Calculated properties

According to r²SCAN+rVV10, Li6Mo2Te3Se4 in C2 has a density of 4.94 g/cc and a cohesive energy Ec of 3.62 eV per atom.
At the r²SCAN+rVV10 level, LiGaTe2 in Pna21 shows a density of 4.66 g/cc, a decomposition energy (negative if stable) of -15 meV/atom and a cohesive energy Ec of 3.13 eV per atom.
According to DFT (r2SCAN), HoPdSb in P63mc has a density of 9.82 g/cc, a decomposition energy (negative if stable) of 67 meV/atom and a N(EF) of 0.08 per eV per atom.
According to r²SCAN+rVV10, La3GaTe2 in Fddd has a density of 6.19 g/cc, a decomposition energy (negative if stable) of 33 meV/atom, a cohesive energy Ec of 4.91 eV per atom and a N(EF) of 0.35 per eV per atom.
According to DFT (r2SCAN), Cs3Pd6Se8 in Amm2 has a density of 5.27 g/cc, a decomposition energy (negative if stable) of 33 meV/atom, a cohesive energy Ec of 3.49 eV per atom and a N(EF) of 0.44 per eV per atom.
At the DFT (r2SCAN) level, ScTa40Sb8Se8 in P4/mmm shows a density of 12.16 g/cc, a decomposition energy (negative if stable) of 77 meV/atom, a cohesive energy Ec of 6.66 eV per atom and a N(EF) of 0.50 per eV per atom.
According to r²SCAN+rVV10, Ba3Si2Te2 in P2/c has a density of 4.25 g/cc, a decomposition energy (negative if stable) of 116 meV/atom and a cohesive energy Ec of 4.33 eV per atom.
According to DFT (r2SCAN), FeCr3N2 in P4/nmm has a density of 6.57 g/cc, a decomposition energy (negative if stable) of 70 meV/atom, a cohesive energy Ec of 4.62 eV per atom and a N(EF) of 0.30 per eV per atom.
According to DFT (r2SCAN), AcNiC2 in Pmc21 has a density of 8.56 g/cc, a decomposition energy (negative if stable) of 4 meV/atom, a cohesive energy Ec of 6.09 eV per atom and a N(EF) of 0.48 per eV per atom.
At the DFT (r2SCAN) level, MgNbO3 in R3c shows a density of 4.95 g/cc, a decomposition energy (negative if stable) of 127 meV/atom, a cohesive energy Ec of 6.12 eV per atom and a N(EF) of 0.16 per eV per atom.
According to DFT (r2SCAN), MnCo4Pt3 in R-3m has a density of 13.79 g/cc, a decomposition energy (negative if stable) of 130 meV/atom, a cohesive energy Ec of 5.06 eV per atom and a N(EF) of 0.67 per eV per atom.
According to DFT (r2SCAN), BaSr2Nb6F20 in P21/m has a density of 4.48 g/cc, a decomposition energy (negative if stable) of 59 meV/atom and a cohesive energy Ec of 5.43 eV per atom.